crystal	symmetry	system	measured	theory	result
hexagonal Ca$_3$SbBO$_3$	#194	-	-	r²SCAN	density 3.44 g/cm³; energy above competing phases -42 meV/atom; cohesive energy 5.53 eV/atom
orthorhombic SnNbTi$_2$N	#63	-	-	r²SCAN	density 7.00 g/cm³; energy above competing phases 53 meV/atom; cohesive energy 5.71 eV/atom; states at Fermi level 0.58 per eV per atom
tetragonal PtSe	#131	-	-	r²SCAN	density 10.51 g/cm³; energy above competing phases 17 meV/atom; cohesive energy 4.48 eV/atom
D022 VNi3	I4/mmm	-	-	r²SCAN	density 8.68 g/cm³; energy above competing phases -47 meV/atom; cohesive energy 4.88 eV/atom; states at Fermi level 0.55 per eV per atom
monoclinic V$_2$Se$_3$	#12	-	-	r2SCAN+rVV10	density 5.57 g/cm³; energy above competing phases 158 meV/atom; cohesive energy 4.45 eV/atom
CuBS2	I-42d	-	-	r²SCAN	density 4.09 g/cm³; energy above competing phases -16 meV/atom; cohesive energy 4.44 eV/atom
NdGa3(BO3)4	R32	-	-	r²SCAN	density 4.98 g/cm³; energy above competing phases 3 meV/atom
samarium cobalt boride SmCo3B2	P6/mmm, hexagonal	-	-	GGA-PBEsol	density 8.98 g/cm³; energy above competing phases -4 meV/atom; states at Fermi level 0.52 per eV per atom
tetragonal Ga$_4$GeSb$_2$Te	#121	-	-	r2SCAN+rVV10	density 5.49 g/cm³; energy above competing phases 5 meV/atom; cohesive energy 3.25 eV/atom
tetragonal FeCu$_2$PbTe$_4$	#121	-	-	r²SCAN	density 6.38 g/cm³; energy above competing phases 105 meV/atom; cohesive energy 3.17 eV/atom; states at Fermi level 0.31 per eV per atom
monoclinic Fe$_{13}$Ge$_2$	#12	-	-	r²SCAN	density 8.10 g/cm³; energy above competing phases 4 meV/atom; cohesive energy 4.61 eV/atom; states at Fermi level 0.51 per eV per atom
orthorhombic RuYB$_2$	#62	-	-	r²SCAN	density 7.06 g/cm³; energy above competing phases 2 meV/atom; cohesive energy 6.35 eV/atom; states at Fermi level 0.63 per eV per atom
SnVO(PO4)	P-1	-	-	r2SCAN+U	density 4.60 g/cm³; energy above competing phases -3 meV/atom
tetragonal AlInMnS$_4$	#82	-	-	r²SCAN	density 3.32 g/cm³; energy above competing phases 25 meV/atom; cohesive energy 4.04 eV/atom
hexagonal InTiHfN	#186	spin polarisation off	-	r²SCAN	density 9.49 g/cm³; cohesive energy 5.71 eV/atom; states at Fermi level 0.424 per eV per atom
cubic RuTc$_3$	#221	-	-	r²SCAN	density 11.65 g/cm³; energy above competing phases 97 meV/atom; cohesive energy 6.22 eV/atom; states at Fermi level 0.96 per eV per atom
SrSbSe2F	P4/nmm	-	-	r2SCAN+rVV10	density 5.38 g/cm³; energy above competing phases -2 meV/atom; cohesive energy 4.12 eV/atom
triclinic V$_2$NiO$_6$	#2	-	-	r²SCAN	density 4.42 g/cm³; energy above competing phases -4 meV/atom; cohesive energy 5.69 eV/atom
orthorhombic FeNdO$_3$	-	-	density = 6.97 g/cm³ (orthorhombic perovskite, X-ray density)	r2SCAN+U	density 6.90 g/cm³; energy above competing phases -37 meV/atom
tetragonal Cu$_4$YP$_2$	#136	-	-	r²SCAN	density 6.85 g/cm³; energy above competing phases -7 meV/atom; cohesive energy 4.39 eV/atom; states at Fermi level 0.23 per eV per atom
cubic TiSi	#225	-	TiSi (Pnma): density = 4.21 g/cm³ (X-ray)	r²SCAN	density 3.83 g/cm³; energy above competing phases 340 meV/atom; cohesive energy 5.13 eV/atom; states at Fermi level 0.21 per eV per atom
CdGaO(BO3)	Ccc2	-	-	r²SCAN	density 4.69 g/cm³; energy above competing phases 12 meV/atom; cohesive energy 5.12 eV/atom
orthorhombic PtY$_3$O	#63	-	-	r²SCAN	density 7.66 g/cm³; energy above competing phases 63 meV/atom; cohesive energy 6.00 eV/atom; states at Fermi level 0.67 per eV per atom
orthorhombic Sc$_2$SeS$_2$	#71	-	-	r²SCAN	density 3.39 g/cm³; energy above competing phases 13 meV/atom; cohesive energy 5.41 eV/atom